Calculated properties

According to PBE0-D3(BJ)/SMD//B3LYP-D4, aqueous-phase silicon–nitrogen bond scission by two HF in silicon nitride modeled as the Si(NH$_{2}$)$_{2}$(OH)-NHSiH$_{3}$ cluster (3 additional explicit water molecules, 1 M preassociated etchant, associative pathway) (remark: this method missed its lab check; in ωB97M-V/SMD it lies below a neighboring minimum, so is no barrier from that side) has a Gibbs energy of the fourth transition state relative to the separated reactants (H transfer, 25 °C) of -65.4 kJ/mol.
At the r²SCAN level, the fcc Cu(111) / Pd3Si-terminated Fe2P-type Pd2Si(0001) junction (listed from the bottom up, matched at 7:1 surface cells, strained by up to 1.7%, each crystal's close-packed rows turned from the last one's by 10°) (remark: an idealized interface) shows a net Bader charge per area of the lower Cu of 0.4 e/nm² and a net Bader charge per area of the upper Pd2Si of -0.4 e/nm².
According to r2SCAN on r2SCAN+rVV10 geometries, a Cl atom (in ClMoO2; bonded to Mo) of the adsorbed product of the step N-H* + MoO2Cl2 → N-MoO2Cl* + HCl on NH$_{2}$/H-terminated Si(100)-(2×1) (one of each per dimer, all NH$_{2}$ on the same side of the dimer row) (areal coverage of 0.85 per square nanometer) (remark: the product may have lower forms; less sure, as electrons probably drifted into a level that the hole pulls down) has a Bader charge of Cl (with the core hole, counting its charge) of 0.10 e and an adsorbate's gain of Bader electrons with the core hole (which overstates the charge transfer) of 0.35.
According to LDA, B-substituted wurtzite AlN (16.7% cation-site substitution) (uniform switching path through layered-hexagonal, (0001) film, ε$_{biax}$ = -1%, one quasirandom Al$_{40}$B$_{8}$N$_{48}$ cell) (remark: the same calculation in r2SCAN+rVV10 missed its lab check; real films switch at far lower fields) has an intrinsic coercive field from the path's steepest slope (forward) of 42.1 MV/cm and an intrinsic coercive field from the path's steepest slope (backward) of 41.6 MV/cm.
According to HSE06 on r2SCAN geometries, an O atom (bonded to 1 Ga and 2 Zn; 3.39 Å from the defect) at interstitial H (charge +1; as a hydroxyl; nearest metals Ga at 2.4 Å, Ga at 2.5 Å, Zn at 2.7 Å, Ga at 3.0 Å and Ga at 3.1 Å) in amorphous InGaZnO$_{4}$ (remark: such values missed their lab check; a learned potential made the glass) has a quadrupole coupling C_Q of ¹⁷O of 5.69 MHz.
According to BEEF-vdW on rev-vdW-DF2 geometries, an ordered monolayer of the phosphonic acid C4H11O3P (R-PO(OH)2 → RPO3H* + H*, R = butyl, H* on a surface anion) on bare anatase TiO2(101) (remark: not checked against measurements; a small difference, which magnifies errors; at one density or more, protons moved, so the layer isn't quite the equation's product) has a reaction energy per added molecule (on going from 3.45 to 5.17 per nm², negative if favourable) of -0.7 eV.
At the r²SCAN level, indium metal (In) [I4/mmm, No. 139] (cell and coordinates from the r²SCAN meta-GGA) shows a product ρλ of resistivity and mean free path (constant mean free path, along a) of 7.54 ×10⁻¹⁶ Ω m², a product ρλ of resistivity and mean free path (constant mean free path, along c) of 7.08 ×10⁻¹⁶ Ω m² and a product ρλ of resistivity and mean free path (constant mean free path, from the conductivity's mean over directions) of 7.38 ×10⁻¹⁶ Ω m².
According to PBEsol ΔSCF on r2SCAN geometries, a H$_{i}$ center in alpha-quartz silicon(IV) oxide [P3$_{2}$21, No. 154] (charge +1, atom: Si with 4 O at 1.58 to 1.76 Å, 2.3 Å from the defect) (remark: such values missed their lab check; the frozen core may make Si's shifts 10 to 20% too large) has a core-level Si 2p binding-energy shift (relative to the perfect crystal) of 1.66 eV.
At the r2SCAN+rVV10 level, tetragonal P42/nmc HfO$_{2}$ with La and Nb substituting 6.25% and 6.25% of the cations, respectively (Hf$_{28}$La$_{2}$Nb$_{2}$O$_{64}$ SQS supercell, one configuration, matched to the polar phase's (001) plane at 0% biaxial strain, own lowest-energy orientation) (remark: not checked against measurements; the tetragonal cell is distorted, and is tetragonal only on average) shows a shortest edge of the pseudocubic cell of 5.058 Å, a middle edge of the pseudocubic cell of 5.097 Å and a longest edge of the pseudocubic cell of 5.257 Å.
At the RPBE//r2SCAN+rVV10 level, the reaction SiMe3Cl → SiMe3* + Cl* (dissociative adsorption) on clean TiN(100) (surface cell area 1.16 nm²) (remark: not checked against measurements) shows a reaction energy (from the separated reactants to the product) of 0.45 eV and a reaction energy (from the separated reactants to the product, at the best site found) of 0.35 eV.
At the r2SCAN ΔSCF level, an In atom (with a share of the trapped electrons; neighbours O at 2.12, 2.24, 2.30, 2.47 and 2.52 Å; nearest metal In at 3.07 Å; 2.64 Å from the defect) at interstitial H (charge -1; as a hydroxyl; nearest metals In at 2.3 Å, Zn at 2.5 Å, In at 2.6 Å, Zn at 2.8 Å and In at 2.9 Å) in amorphous In-Ga-Zn-O (In:Ga:Zn = 4:2:3) (remark: not checked against measurements; a learned potential made the glass; metals trap two of the electrons, and in HSE06 such forms are almost never as stable as charge +1; includes a lasting rearrangement of the glass; without the cell's charged background, about 0.2 eV higher per unit of positive charge) shows a core-level In 3d binding-energy shift (relative to its element's mean in the defect-free film) of -0.20 eV.
At the transition-state theory on r2SCAN+rVV10 level, the reaction [C4H10O3P]* + Ru(dmbd)(CO)3 → [C4H10O3P]Ru(dmbd)(CO)2* + CO (Ru(dmbd)(CO)3 = tricarbonyl(2,3-dimethylbutadiene)ruthenium) at a full inhibitor layer of butylphosphonic acid (bound by BuPO3H2 → PC4H10O3* + ½ H2; 5.4 per nm²), less one molecule per cell, on bare Cu(111) (1.48 nm² cell, gas at 10 Pa) (remark: not checked against measurements; from a constrained structure, not a true saddle; the reference layer relaxed to a lower form; with estimated vibrations) shows a log10 of the prefactor of the reaction from the adsorbed state in s⁻¹ (250 °C) of 11.1 and a log10 of the rate constant of the reaction from the adsorbed state in s⁻¹ (250 °C) of -22.8.
According to ωB97M-V/SMD//B3LYP-D4 with no outer waters, the aqueous conversion of [Cd(C2H8N2)(H2O)4]²⁺ (octahedral, singlet, ligand bound by 2 amine N) to [Cd(C2H8N2)(H2O)2]²⁺ (tetrahedral, singlet, ligand bound by 2 amine N) (balanced by liquid water; ligand, in any protonation state: ethylenediamine) (remark: not checked against measurements) has a standard Gibbs energy change at 25 °C of 20.1 kJ/mol.
At the LAK on r2SCAN geometries level, InGaZnO4 (R3m) with W on 25% of the In sites (3.1×10²¹ cm⁻³) (crystal with Ga and Zn in separate layers, periodic array of neutral dopants, at the undoped r2SCAN lattice, no spin-orbit coupling) (remark: not checked against measurements; dopant states pin the Fermi level, so the carrier count is an estimate) shows a shift on doping of the lowest level into which the conduction band edge splits (majority spin) of -0.020 eV, a spectral weight of the lowest level into which the conduction band edge splits (majority spin) of 71 %, a shift on doping of the second-lowest level into which the conduction band edge splits (majority spin) of 0.506 eV and a spectral weight of the second-lowest level into which the conduction band edge splits (majority spin) of 26 %.
According to LDA, rutile TiO$_{2}$ with 2 Ti replaced by Er and 1 oxygen vacancy in a supercell of 12 formula units (energetically most favorable arrangement found, stress-free (P1), referred to the ideal rutile cell with a ≤ b) (remark: the same calculation in PBEsol on the r2SCAN+rVV10 structure missed its lab check; the rutile cell can't hold a distortion that may lower it) has an optical permittivity along a of 6.00, an optical permittivity along b of 6.06 and an optical permittivity along c of 6.70.
At the vdW-DF2 level, HfCp2Me2 adsorbed on bare θ-TaN(0001), ending in Ta (molecular adsorption, coverage 1.12 nm⁻²) (remark: the same calculation in r2SCAN+rVV10 missed its lab check; partly dissociated, with a bond stretched by over 18%; the surface is metastable, as it has a lower form; at best metastable, as a reacted form is lower in r2SCAN+rVV10) shows an adsorption energy (negative if bound) of -1.06 eV.